DFT results

Task: estimate the r2SCAN+rVV10 result for I4/mcm Ta2Ni(101) on Cmcm ZrSi2(021).
Answer: W_sep 4.15 J/m^2, closest atomic contact across the interface 2.14 Å and Φ(film) − Φ(substrate) -0.48 eV

Task: estimate the r2SCAN+rVV10 result for Fe(110) [Im-3m] on an InGaAs2(100) [P-4m2] [zincblende (110)] substrate (remark: this method failed a lab check: work of separation).
Answer: W_sep 2.47 J/m^2

Q: What does r2SCAN+rVV10 give for RuAl(110) [Pm-3m] on an AgInTe2(110) [I-42d] substrate (remark: this method failed a lab check: work of separation)?
A: The W_sep is 1.78 J/m^2.

Task: estimate the r2SCAN+rVV10 result for I41/amd WB(001) on Pca21 HfO2(100) (remark: this method failed a lab check: work of separation).
Answer: W_sep 2.22 J/m^2

Q: What does r2SCAN+rVV10 give for Zr2Ni(110) [I4/mcm] on a W2C(010) [Pbcn] substrate?
A: The W_sep is 5.13 J/m^2, the closest atomic contact across the interface is 2.25 Å and the Φ(film) − Φ(substrate) is -1.21 eV.

Q: What does r2SCAN+rVV10 give for Pnma TiSi(210) on Pnma Mg2SiO4(010) (remark: this method failed a lab check: work of separation)?
A: The W_sep is 1.39 J/m^2.

Q: What does r2SCAN+rVV10 give for Ca(111) on AlN(10−10) (wurtzite structure) (remark: this method failed its lab check)?
A: The W_sep is 1.77 J/m^2, the work of adhesion (capped at twice the metal surface energy) is 1.12 J/m^2 and the contact angle θ is 0 deg.

Q: What does r2SCAN+rVV10 give for Ca2Al2O5(010) [Ima2] on a MgTiO3(10-14) [R-3] substrate?
A: The W_sep is 2.36 J/m^2, the closest atomic contact across the interface is 1.83 Å and the interface dipole is 0.67 eV.

Task: estimate the r2SCAN+rVV10 result for Ir(001) on Ti-ended PbTiO3(100) (tetragonal perovskite structure) (remark: this method failed a lab check: a work of adhesion's change between two substrates).
Answer: W_sep 1.84 J/m^2, work of adhesion (capped at twice the metal surface energy) 1.84 J/m^2 and contact angle θ 119 deg

Q: What does r2SCAN+rVV10 give for ZnAs(100) [Pbca] on a BN(110) [F-43m] substrate?
A: The W_sep is 0.46 J/m^2, the closest atomic contact across the interface is 2.19 Å and the interface dipole is -0.43 eV.

Q: What does r2SCAN+rVV10 give for Pb3O4(110) [Pbam] on a MoSe2(0001) [P63/mmc] substrate?
A: The W_sep is 0.34 J/m^2, the closest atomic contact across the interface is 3.46 Å and the interface dipole is -0.07 eV.

Task: estimate the r2SCAN+rVV10 result for PtCoO2(01-12) [R-3m] on a Sr2ZnN2(110) [I4/mmm] substrate (remark: this method failed a lab check: work of separation).
Answer: W_sep 1.58 J/m^2